{"formula": "iron palladium(10-10)", "sg": "P6₃/mmc, #194", "case": "6.9 Å thin film", "xc": "DFT (PBEsol)", "average nearest-neighbour interatomic distance [Å]": 2.544, "extent of the slab's atomic coordinates along the surface normal [Å]": 5.647, "min. internuclear distance [Å]": 2.452}
{"formula": "NaCl-type lithium iodide(0 0 1)", "case": "5.9 Å thin film", "xc": "DFT (PBEsol)", "average nearest-neighbour interatomic distance [Å]": 2.788, "extent of the slab's atomic coordinates along the surface normal [Å]": 3.228, "min. internuclear distance [Å]": 2.788}
{"formula": "Zn₂NCl", "sg": "R3m, #160", "case": "2D form, 3 layers thick", "xc": "PBE+D3(BJ)", "average nearest-neighbour interatomic distance [Å]": 2.055, "thickness d from the bottommost to the topmost atom [Å]": 16.44, "average spacing between adjacent layers [Å]": 6.473}
{"formula": "Sn₄SeS₇", "sg": "P3m1, #156", "case": "2D form, 1L nanosheet", "xc": "PBE+D3(BJ)", "average nearest-neighbour interatomic distance [Å]": 2.596, "thickness d from the bottommost to the topmost atom [Å]": 3.132, "cell length a [Å]": 7.365}
{"formula": "lutetium(11-20)", "sg": "P6₃/mmc, #194", "case": "10.4 Å thin film", "xc": "DFT (r2SCAN)", "average nearest-neighbour interatomic distance [Å]": 3.334, "extent of the slab's atomic coordinates along the surface normal [Å]": 8.645, "min. internuclear distance [Å]": 3.328}
{"formula": "In₃La(1 1 1)", "sg": "Pm-3m, #221", "case": "5.4 Å thin film", "xc": "DFT (PBEsol)", "average nearest-neighbour interatomic distance [Å]": 3.038, "extent of the slab's atomic coordinates along the surface normal [Å]": 2.750, "min. internuclear distance [Å]": 2.991}
{"formula": "SnGeSe₄", "sg": "C2/m, #12", "case": "2D form, 1L nanosheet", "xc": "PBE+D3(BJ)", "average nearest-neighbour interatomic distance [Å]": 2.609, "thickness d from the bottommost to the topmost atom [Å]": 3.147, "cell length a [Å]": 3.710, "lattice parameter b [Å]": 6.429}
{"formula": "Ti₂AsPCl₂", "sg": "Pm, #6", "case": "2D form, 2 layers thick", "xc": "PBE+D3(BJ)", "average nearest-neighbour interatomic distance [Å]": 2.451, "thickness d from the bottommost to the topmost atom [Å]": 9.002, "average spacing between adjacent layers [Å]": 5.901}